Computed values

| Crystal | Space group | Case | Functional | Result |
|---|---|---|---|---|
| ordered Ga0.125Sc0.875N | Pmm2 | - | SevenNet-0 (machine-learned potential) | volume 14.3 Å³ per atom |
| GeSi3 | P-4m2 | - | hybrid DFT (HSE06) | calculated smallest direct gap 1.248 eV |
| BiSbI6 | - | 2D form, in-plane strain: +1.6%, biaxial | hybrid DFT (HSE06) | calculated band gap 2.90 eV |
| MgHfHg6 | P-6m2 | -1.5% uniaxial deformation along [0001] | DFT (r2SCAN) | mean transverse strain 0.647 % |
| AlB7N8 | Amm2 | - | PBE+D3(BJ) | volume 9.6 Å³ per atom |
| Nb2TiVS8 | C2/m | - | DFT-PBEsol | volume 17.9 Å³ per atom |
| ordered Hf0.5Ti0.5WMo | Imm2 | -1% (001) biaxial strain | WC | volume 17.2 Å³ per atom |
| MnAlPb | P4/nmm | - | SevenNet-l3i5 (machine-learned potential) | elastic constant C44 23.01 GPa; Poisson's ratio (Hill average) 0.173; longitudinal speed of sound in a polycrystal 3.029 km/s; transverse speed of sound in a polycrystal 1.905 km/s; elastic Debye temperature 236.5 K |